Compound  Space group  Theory  Remark  Result
Sr-Co-Ga compound SrCo$_3$Ga$_2$  P6/mmm  r²SCAN  doubtful  elastic tensor component C$_{11}$ 103.7 GPa; elastic tensor component C$_{12}$ 36.44 GPa; elastic tensor component C$_{13}$ 106.7 GPa; elastic tensor component C$_{33}$ 1.34 GPa; elastic tensor component C$_{44}$ 71.80 GPa
LaEr2In3  P4/mmm  PET-OMat-S (machine-learned potential)  -  elastic tensor component C$_{11}$ 53.46 GPa; elastic tensor component C$_{12}$ 57.43 GPa; elastic tensor component C$_{13}$ 50.57 GPa; elastic tensor component C$_{33}$ 66.98 GPa; elastic tensor component C$_{44}$ 43.10 GPa
Be1 Cd4 S2 Se3  R3m  PET-OMat-S (machine-learned potential)  -  elastic tensor component C$_{11}$ 11.32 GPa; elastic tensor component C$_{12}$ 94.89 GPa; elastic tensor component C$_{13}$ 37.12 GPa; elastic tensor component C$_{33}$ 100.7 GPa; elastic tensor component C$_{44}$ 13.96 GPa
magnesium lead zinc selenide MgPbZnSe$_3$  P3m1  MACE-MPA-0 (machine-learned potential)  doubtful: the cell is unstable against strain in DFT  elastic tensor component C$_{11}$ 54.19 GPa; elastic tensor component C$_{12}$ 33.44 GPa; elastic tensor component C$_{13}$ 22.96 GPa; elastic tensor component C$_{33}$ 72.77 GPa; elastic tensor component C$_{44}$ -10.88 GPa
Pt-Pd-Al compound PtPdAl$_2$  Fm$\bar{3}$m  SevenNet-l3i5 (machine-learned potential)  -  elastic tensor component C$_{11}$ 135.7 GPa; elastic tensor component C$_{12}$ 173.3 GPa; elastic tensor component C$_{44}$ 39.72 GPa
sodium strontium tin sulfide Na$_2$SrSnS$_4$  I$\bar{4}$2m  SevenNet-0+D3(BJ) (machine-learned potential)  doubtful: the cell is unstable against strain in DFT  elastic tensor component C$_{11}$ 64.93 GPa; elastic tensor component C$_{12}$ 16.26 GPa; elastic tensor component C$_{13}$ 20.03 GPa; elastic tensor component C$_{33}$ 78.33 GPa; elastic tensor component C$_{44}$ 8.01 GPa
rubidium potassium iridium chloride Rb$_2$KIrCl$_6$  I4/m  r²SCAN  doubtful: the cell is unstable against strain in DFT  elastic tensor component C$_{11}$ 32.57 GPa; elastic tensor component C$_{12}$ 20.87 GPa; elastic tensor component C$_{13}$ 12.58 GPa; elastic tensor component C$_{33}$ 46.49 GPa; elastic tensor component C$_{44}$ -5.10 GPa
Hf-Pd-Ag-Ga compound HfPdAgGa  F$\bar{4}$3m  PET-OMat-S (machine-learned potential)  -  elastic tensor component C$_{11}$ 133.6 GPa; elastic tensor component C$_{12}$ 135.8 GPa; elastic tensor component C$_{44}$ 50.64 GPa
HfPd2Ag  P4/mmm  PET-OMat-S (machine-learned potential)  -  elastic tensor component C$_{11}$ 204.0 GPa; elastic tensor component C$_{12}$ 97.77 GPa; elastic tensor component C$_{13}$ 140.8 GPa; elastic tensor component C$_{33}$ 166.5 GPa; elastic tensor component C$_{44}$ 68.96 GPa
cobalt palladium platinum nitride CoPdPt$_2$N  P4/mmm  MACE-MPA-0 (machine-learned potential)  doubtful: the cell is unstable against strain in DFT  elastic tensor component C$_{11}$ 260.4 GPa; elastic tensor component C$_{12}$ 129.6 GPa; elastic tensor component C$_{13}$ 165.0 GPa; elastic tensor component C$_{33}$ 286.9 GPa; elastic tensor component C$_{44}$ 56.17 GPa
Pb3 Se3 Sn1 Te1  R3m  GFN1-xTB (tight binding)  -  elastic tensor component C$_{11}$ 102.4 GPa; elastic tensor component C$_{12}$ 105.1 GPa; elastic tensor component C$_{13}$ -2.94 GPa; elastic tensor component C$_{33}$ 14.53 GPa; elastic tensor component C$_{44}$ 11.23 GPa
Mg-Pt-Ag compound MgPt$_3$Ag$_2$  P$\bar{3}$m1  PET-OMat-S (machine-learned potential)  -  elastic tensor component C$_{11}$ 225.4 GPa; elastic tensor component C$_{12}$ 121.3 GPa; elastic tensor component C$_{13}$ 86.40 GPa; elastic tensor component C$_{33}$ 263.9 GPa; elastic tensor component C$_{44}$ 19.81 GPa
titanium germanide TiGe$_3$  I4/mmm  GGA-PBEsol  doubtful: the cell is unstable against strain in DFT  elastic tensor component C$_{11}$ 117.9 GPa; elastic tensor component C$_{12}$ 139.6 GPa; elastic tensor component C$_{13}$ 62.41 GPa; elastic tensor component C$_{33}$ 129.3 GPa; elastic tensor component C$_{44}$ -20.99 GPa
NaGaSe2  I-42d  GGA-PBEsol  -  elastic tensor component C$_{11}$ 63.40 GPa; elastic tensor component C$_{12}$ 25.10 GPa; elastic tensor component C$_{13}$ 25.82 GPa; elastic tensor component C$_{33}$ 24.23 GPa; elastic tensor component C$_{44}$ 16.46 GPa; maximum zone-centre phonon frequency ω$_{max}$ of the modelled cell 253.9 cm⁻¹
Ta-Ru-Rh compound Ta$_2$RuRh  Fm$\bar{3}$m  GGA-PBEsol  doubtful: the cell is unstable against strain in DFT  elastic tensor component C$_{11}$ 118.4 GPa; elastic tensor component C$_{12}$ 332.2 GPa; elastic tensor component C$_{44}$ 69.64 GPa
rubidium zinc antimonide RbZnSb  F$\bar{4}$3m  PET-OMat-S (machine-learned potential)  doubtful: the cell is unstable against strain in DFT  elastic tensor component C$_{11}$ 57.92 GPa; elastic tensor component C$_{12}$ 5.32 GPa; elastic tensor component C$_{44}$ -18.77 GPa